DFT results

ferroelectric orthorhombic HfO2, aluminum on the hafnium site, charge +1, spin 1, about C1 symmetry, nucleus: O with 1 Al at 2.02 Å and 2 Hf at 2.16 to 2.31 Å, with the most spin, mean of 2 alike by HSE06 (remark: a lower, rearranged state exists; the electron may be partly the host's own) => ¹⁷O principal hyperfine coupling constant (smallest in magnitude) 35.8 MHz, intermediate-magnitude principal value of the ¹⁷O hyperfine tensor 37.1 MHz, ¹⁷O A-tensor eigenvalue of largest magnitude -147 MHz, core-polarization contribution to the ¹⁷O isotropic hyperfine coupling constant 52.7 MHz